Computed values

When AlWO₄ [C2/m, monoclinic] is calculated with r²SCAN+U, the Al rms displacement from equilibrium along a, ⟨u_a²⟩^(1/2), at 298 K is 0.057 Å, the square root of the b-axis mean-square displacement of Al at 298 K is 0.054 Å, the r.m.s. amplitude of thermal vibration of Al along the c-axis at T = 298 K is 0.057 Å, the W rms displacement from equilibrium along a, ⟨u_a²⟩^(1/2), at 298 K is 0.045 Å, the square root of the b-axis mean-square displacement of W at 298 K is 0.045 Å and the r.m.s. amplitude of thermal vibration of W along the c-axis at T = 298 K is 0.045 Å.
We ran r²SCAN+rVV10 on SrYAgTe₂Se [Cmcm, orthorhombic] and found that its Y rms displacement from equilibrium along a, ⟨u_a²⟩^(1/2), at 298 K is 0.090 Å, its square root of the b-axis mean-square displacement of Y at 298 K is 0.101 Å, its r.m.s. amplitude of thermal vibration of Y along the c-axis at T = 298 K is 0.098 Å, its Te rms displacement from equilibrium along a, ⟨u_a²⟩^(1/2), at 298 K is 0.099 Å, its square root of the b-axis mean-square displacement of Te at 298 K is 0.096 Å and its r.m.s. amplitude of thermal vibration of Te along the c-axis at T = 298 K is 0.102 Å.
When AgMg₂GaTe₄ [I-42m, tetragonal] is calculated with r²SCAN+rVV10, the r.m.s. amplitude of thermal vibration of Ag along the c-axis at T = 298 K is 0.184 Å, the rms vibrational amplitude of silver in a direction perpendicular to c at 298 K is 0.169 Å, the r.m.s. amplitude of thermal vibration of Mg along the c-axis at T = 298 K is 0.141 Å, the rms vibrational amplitude of magnesium in a direction perpendicular to c at 298 K is 0.142 Å, the r.m.s. amplitude of thermal vibration of Ga along the c-axis at T = 298 K is 0.122 Å and the rms vibrational amplitude of gallium in a direction perpendicular to c at 298 K is 0.125 Å.
When monoclinic SnF₂ is calculated with r²SCAN, the Sn rms displacement from equilibrium along a, ⟨u_a²⟩^(1/2), at 298 K is 0.145 Å, the square root of the b-axis mean-square displacement of Sn at 298 K is 0.144 Å, the r.m.s. amplitude of thermal vibration of Sn along the c-axis at T = 298 K is 0.161 Å, the F rms displacement from equilibrium along a, ⟨u_a²⟩^(1/2), at 298 K is 0.177 Å, the square root of the b-axis mean-square displacement of F at 298 K is 0.206 Å and the r.m.s. amplitude of thermal vibration of F along the c-axis at T = 298 K is 0.194 Å.
When Nb₂CAs MAX phase [P6₃/mmc, hexagonal] is calculated with r²SCAN, the r.m.s. amplitude of thermal vibration of Nb along the c-axis at T = 298 K is 0.052 Å, the rms vibrational amplitude of niobium in a direction perpendicular to c at 298 K is 0.056 Å, the r.m.s. amplitude of thermal vibration of C along the c-axis at T = 298 K is 0.067 Å, the rms vibrational amplitude of carbon in a direction perpendicular to c at 298 K is 0.064 Å, the r.m.s. amplitude of thermal vibration of As along the c-axis at T = 298 K is 0.053 Å and the rms vibrational amplitude of arsenic in a direction perpendicular to c at 298 K is 0.059 Å.
We ran r²SCAN on Zr₂Co₂In [P4/mbm, tetragonal] and found that its r.m.s. amplitude of thermal vibration of Zr along the c-axis at T = 298 K is 0.067 Å, its rms vibrational amplitude of zirconium in a direction perpendicular to c at 298 K is 0.075 Å, its r.m.s. amplitude of thermal vibration of Co along the c-axis at T = 298 K is 0.090 Å, its rms vibrational amplitude of cobalt in a direction perpendicular to c at 298 K is 0.072 Å, its r.m.s. amplitude of thermal vibration of In along the c-axis at T = 298 K is 0.086 Å and its rms vibrational amplitude of indium in a direction perpendicular to c at 298 K is 0.073 Å.
When SrRu₂O₆ [P-31m, trigonal] is calculated with r²SCAN, the r.m.s. amplitude of thermal vibration of Sr along the c-axis at T = 298 K is 0.079 Å, the rms vibrational amplitude of strontium in a direction perpendicular to c at 298 K is 0.097 Å, the r.m.s. amplitude of thermal vibration of Ru along the c-axis at T = 298 K is 0.081 Å, the rms vibrational amplitude of ruthenium in a direction perpendicular to c at 298 K is 0.065 Å, the r.m.s. amplitude of thermal vibration of O along the c-axis at T = 298 K is 0.100 Å and the rms vibrational amplitude of oxygen in a direction perpendicular to c at 298 K is 0.089 Å.
We ran r²SCAN on TlPt₂S₃ [P-3m1, trigonal] and found that its r.m.s. amplitude of thermal vibration of Tl along the c-axis at T = 298 K is 0.134 Å, its rms vibrational amplitude of thallium in a direction perpendicular to c at 298 K is 0.157 Å, its r.m.s. amplitude of thermal vibration of Pt along the c-axis at T = 298 K is 0.132 Å, its rms vibrational amplitude of platinum in a direction perpendicular to c at 298 K is 0.078 Å, its r.m.s. amplitude of thermal vibration of S along the c-axis at T = 298 K is 0.131 Å and its rms vibrational amplitude of sulfur in a direction perpendicular to c at 298 K is 0.092 Å.
When V₅Se₄ [C2/m, monoclinic] is calculated with r²SCAN, the V rms displacement from equilibrium along a, ⟨u_a²⟩^(1/2), at 298 K is 0.082 Å, the square root of the b-axis mean-square displacement of V at 298 K is 0.074 Å, the r.m.s. amplitude of thermal vibration of V along the c-axis at T = 298 K is 0.081 Å, the Se rms displacement from equilibrium along a, ⟨u_a²⟩^(1/2), at 298 K is 0.080 Å, the square root of the b-axis mean-square displacement of Se at 298 K is 0.078 Å and the r.m.s. amplitude of thermal vibration of Se along the c-axis at T = 298 K is 0.081 Å.
We ran r²SCAN+rVV10 on BiIn₂S₄ [P4/nnc, tetragonal] and found that its r.m.s. amplitude of thermal vibration of Bi along the c-axis at T = 298 K is 0.119 Å, its rms vibrational amplitude of bismuth in a direction perpendicular to c at 298 K is 0.121 Å, its r.m.s. amplitude of thermal vibration of In along the c-axis at T = 298 K is 0.094 Å, its rms vibrational amplitude of indium in a direction perpendicular to c at 298 K is 0.149 Å, its r.m.s. amplitude of thermal vibration of S along the c-axis at T = 298 K is 0.126 Å and its rms vibrational amplitude of sulfur in a direction perpendicular to c at 298 K is 0.125 Å.
When TmPd₂Si₂ [I4/mmm, tetragonal] is calculated with r²SCAN, the r.m.s. amplitude of thermal vibration of Tm along the c-axis at T = 298 K is 0.081 Å, the rms vibrational amplitude of thulium in a direction perpendicular to c at 298 K is 0.081 Å, the r.m.s. amplitude of thermal vibration of Pd along the c-axis at T = 298 K is 0.085 Å, the rms vibrational amplitude of palladium in a direction perpendicular to c at 298 K is 0.075 Å, the r.m.s. amplitude of thermal vibration of Si along the c-axis at T = 298 K is 0.073 Å and the rms vibrational amplitude of silicon in a direction perpendicular to c at 298 K is 0.078 Å.
We ran r²SCAN on AuP [Imma, orthorhombic] and found that its Au rms displacement from equilibrium along a, ⟨u_a²⟩^(1/2), at 298 K is 0.131 Å, its square root of the b-axis mean-square displacement of Au at 298 K is 0.099 Å, its r.m.s. amplitude of thermal vibration of Au along the c-axis at T = 298 K is 0.143 Å, its P rms displacement from equilibrium along a, ⟨u_a²⟩^(1/2), at 298 K is 0.094 Å, its square root of the b-axis mean-square displacement of P at 298 K is 0.084 Å and its r.m.s. amplitude of thermal vibration of P along the c-axis at T = 298 K is 0.121 Å.
We ran r²SCAN on TiGeSi [C2/c, monoclinic] and found that its Ti rms displacement from equilibrium along a, ⟨u_a²⟩^(1/2), at 298 K is 0.058 Å, its square root of the b-axis mean-square displacement of Ti at 298 K is 0.064 Å, its r.m.s. amplitude of thermal vibration of Ti along the c-axis at T = 298 K is 0.056 Å, its Ge rms displacement from equilibrium along a, ⟨u_a²⟩^(1/2), at 298 K is 0.073 Å, its square root of the b-axis mean-square displacement of Ge at 298 K is 0.078 Å and its r.m.s. amplitude of thermal vibration of Ge along the c-axis at T = 298 K is 0.062 Å.
When Ba3MgRu2O9 [P63/mmc] is calculated with r²SCAN, the r.m.s. amplitude of thermal vibration of Ba along the c-axis at T = 298 K is 0.087 Å, the rms vibrational amplitude of barium in a direction perpendicular to c at 298 K is 0.079 Å, the r.m.s. amplitude of thermal vibration of Mg along the c-axis at T = 298 K is 0.071 Å, the rms vibrational amplitude of magnesium in a direction perpendicular to c at 298 K is 0.072 Å, the r.m.s. amplitude of thermal vibration of Ru along the c-axis at T = 298 K is 0.058 Å and the rms vibrational amplitude of ruthenium in a direction perpendicular to c at 298 K is 0.058 Å.
We ran r²SCAN on Sr6CdZr(BO3)6 [R-3] and found that its r.m.s. amplitude of thermal vibration of Sr along the c-axis at T = 298 K is 0.090 Å, its rms vibrational amplitude of strontium in a direction perpendicular to c at 298 K is 0.093 Å, its r.m.s. amplitude of thermal vibration of Cd along the c-axis at T = 298 K is 0.081 Å, its rms vibrational amplitude of cadmium in a direction perpendicular to c at 298 K is 0.086 Å, its r.m.s. amplitude of thermal vibration of Zr along the c-axis at T = 298 K is 0.064 Å and its rms vibrational amplitude of zirconium in a direction perpendicular to c at 298 K is 0.071 Å.
We ran r²SCAN on CuNb2O6 [Pbcn] and found that its O rms displacement from equilibrium along a, ⟨u_a²⟩^(1/2), at 298 K is 0.079 Å, its square root of the b-axis mean-square displacement of O at 298 K is 0.077 Å and its r.m.s. amplitude of thermal vibration of O along the c-axis at T = 298 K is 0.082 Å.
When CuCo₂(AsO₄)₂ [P-1, triclinic] is calculated with r²SCAN+U, the As rms displacement from equilibrium along a, ⟨u_a²⟩^(1/2), at 298 K is 0.068 Å, the square root of the b-axis mean-square displacement of As at 298 K is 0.077 Å, the r.m.s. amplitude of thermal vibration of As along the c-axis at T = 298 K is 0.079 Å, the O rms displacement from equilibrium along a, ⟨u_a²⟩^(1/2), at 298 K is 0.094 Å, the square root of the b-axis mean-square displacement of O at 298 K is 0.098 Å and the r.m.s. amplitude of thermal vibration of O along the c-axis at T = 298 K is 0.106 Å.
We ran r²SCAN+U on jarosite-type KFe₃(SeO₄)₂(OH)₆ and found that its r.m.s. amplitude of thermal vibration of Se along the c-axis at T = 298 K is 0.072 Å, its rms vibrational amplitude of selenium in a direction perpendicular to c at 298 K is 0.085 Å, its r.m.s. amplitude of thermal vibration of O along the c-axis at T = 298 K is 0.103 Å and its rms vibrational amplitude of oxygen in a direction perpendicular to c at 298 K is 0.107 Å.
We ran r²SCAN+rVV10 on ordered CdSe₀.₇₅S₀.₂₅ [Pmn2₁, orthorhombic] and found that its Cd rms displacement from equilibrium along a, ⟨u_a²⟩^(1/2), at 298 K is 0.145 Å, its square root of the b-axis mean-square displacement of Cd at 298 K is 0.148 Å, its r.m.s. amplitude of thermal vibration of Cd along the c-axis at T = 298 K is 0.152 Å, its Se rms displacement from equilibrium along a, ⟨u_a²⟩^(1/2), at 298 K is 0.129 Å, its square root of the b-axis mean-square displacement of Se at 298 K is 0.131 Å and its r.m.s. amplitude of thermal vibration of Se along the c-axis at T = 298 K is 0.134 Å.
When MgZrPd₂Bi₂ [I-42d, tetragonal] is calculated with r²SCAN, the r.m.s. amplitude of thermal vibration of Mg along the c-axis at T = 298 K is 0.107 Å, the rms vibrational amplitude of magnesium in a direction perpendicular to c at 298 K is 0.111 Å, the r.m.s. amplitude of thermal vibration of Zr along the c-axis at T = 298 K is 0.077 Å, the rms vibrational amplitude of zirconium in a direction perpendicular to c at 298 K is 0.076 Å, the r.m.s. amplitude of thermal vibration of Pd along the c-axis at T = 298 K is 0.087 Å and the rms vibrational amplitude of palladium in a direction perpendicular to c at 298 K is 0.086 Å.
We ran r²SCAN on NaLaTiO4 [P4/nmm] and found that its r.m.s. amplitude of thermal vibration of Na along the c-axis at T = 298 K is 0.110 Å, its rms vibrational amplitude of sodium in a direction perpendicular to c at 298 K is 0.166 Å, its r.m.s. amplitude of thermal vibration of La along the c-axis at T = 298 K is 0.070 Å, its rms vibrational amplitude of lanthanum in a direction perpendicular to c at 298 K is 0.074 Å, its r.m.s. amplitude of thermal vibration of Ti along the c-axis at T = 298 K is 0.077 Å and its rms vibrational amplitude of titanium in a direction perpendicular to c at 298 K is 0.062 Å.
When Mg₂MnCr₃S₈ [R-3m, rhombohedral] is calculated with r²SCAN, the r.m.s. amplitude of thermal vibration of S along the c-axis at T = 298 K is 0.095 Å and the rms vibrational amplitude of sulfur in a direction perpendicular to c at 298 K is 0.093 Å.
When KAg₂FeV₂O₈ [P-3, trigonal] is calculated with r²SCAN+U, the r.m.s. amplitude of thermal vibration of V along the c-axis at T = 298 K is 0.086 Å, the rms vibrational amplitude of vanadium in a direction perpendicular to c at 298 K is 0.078 Å, the r.m.s. amplitude of thermal vibration of O along the c-axis at T = 298 K is 0.129 Å and the rms vibrational amplitude of oxygen in a direction perpendicular to c at 298 K is 0.120 Å.
When NiF3 [R-3] is calculated with r²SCAN+U, the r.m.s. amplitude of thermal vibration of Ni along the c-axis at T = 298 K is 0.069 Å, the rms vibrational amplitude of nickel in a direction perpendicular to c at 298 K is 0.073 Å, the r.m.s. amplitude of thermal vibration of F along the c-axis at T = 298 K is 0.099 Å and the rms vibrational amplitude of fluorine in a direction perpendicular to c at 298 K is 0.095 Å.